zinc-blende GaAs (F-43m), (110) surface, 4.0 Å film
functional: HSE03
CBM depth below vacuum: 3.47 eV
experiment: electron affinity = 4.07 eV (single crystal, (110) face, photoelectric threshold minus gap)

Ni6CuIn5 (Pmm2, #25), Pb_In defect (site 5 of 5), 20% Pb
functional: revPBE
DOS within ~0.4 eV of EF: 0.498 states/eV per atom

HfNbCN (P3m1, #156)
functional: DFT-PBE
DOS within ~0.4 eV of EF: 0.195 states/eV per atom

Fe3Ni2 (R-3m), (0001) surface, 8.2 Å film
functional: EAM (force field)
surface energy σ: 1.99 J m⁻²

GaPSe4 (I-4), (100) surface, 9.0 Å film
functional: revPBE
theoretical Eg: 1.26 eV

ordered In0.5Ga0.5S (P-6m2, #187), neutral Ga_In defect, 32-atom cell, from the pure elements
functional: PBE+D3(BJ)
formation enthalpy: -0.29 eV

Ce2NiSi3 (P-6m2, #187)
functional: MACE-MPA-0 (machine-learned potential)
cell volume per atom: 19.4 A^3/atom

NaAgBi2Cl8, 2D sheet
functional: DFT-PBEsol
average nearest-neighbor distance: 2.698 Å
thickness d from the bottommost to the topmost atom: 3.217 Å
a: 8.020 Å
Ag–neighbour distance averaged over the 6 closest atoms: 2.785 Å
Na–neighbour distance averaged over the 6 closest atoms: 2.829 Å

LaIn3 (Pm-3m), (111) surface, 8.3 Å film
functional: PBE+D3(BJ)
electron work function: 3.54 eV

ordered Zr0.5Ti0.5N (Pmmn, #59)
functional: MACE-MPA-0 (machine-learned potential)
formation energy from the elements: -1.71 eV atom⁻¹

Zr2IrAuSn2 (R3m), (11-20) surface, 9.0 Å film
functional: DFT (LDA)
surface energy σ: 2.09 J m⁻²

TiGa3, (100) film, about 8 Å thick
functional: DFT-PBEsol
a: 3.757 Å
b: 8.699 Å
average nearest-neighbor distance: 2.673 Å
thickness d from the bottommost to the topmost atom: 5.826 Å